We ran PBEsol+DMFT on the WMo2Al8(100) surface (C2/m, No. 12) (4.5 Å film) and found that its long-time d-shell moment in the paramagnet (maximum over sites) is 0.109 Bohr magnetons, its max. d-shell μ_inst is 1.764 Bohr magnetons and its m*/m_band is 1.054.

We ran DFT-PBEsol on the ordered Hg0.6Zn0.4Se0.4Te0.6(010) surface (Cm, No. 8) (4.3 Å film) and found that its calculated minimum direct energy gap is 1.626 eV.

We ran DFT-r2SCAN on the (0001) surface of Mo2Ru5 (R-3m) (15.5 Å film) and found that its γ_surf is 1.89 J/m².

When La2YIn3Te6 (C2/m) is calculated with PET-OMat-S (machine-learned potential), the Voigt–Reuss–Hill shear modulus is 17.29 GPa, the aggregate Young's modulus Y (VRH) is 42.68 GPa, the Poisson's ratio (Voigt–Reuss–Hill average) is 0.234, the longitudinal wave velocity of the polycrystalline aggregate is 2.985 km s⁻¹, the transverse wave speed c_T in a polycrystalline solid is 1.759 km s⁻¹ and the Θ_D (elastic) is 174.8 K.

When the Na5InO4(010) surface (Pmmn, No. 59) (7.6 Å film) is calculated with r2SCAN+D4, the IP is 3.69 eV.

We ran LAK on the PbSn4SeTe4(100) surface (I4/mmm, No. 139) (8.8 Å film) and found that its EA is 3.80 eV.

We ran DFT-PBEsol on Br substituting for Se in Cd2SSe (P-4m2) (1 in 8) and found that its ΔE_sub is 0.44 eV.

When Rb2K2BeAs2 (R-3m) is calculated with DFT-r2SCAN, the electron band mass is 0.29 mₑ.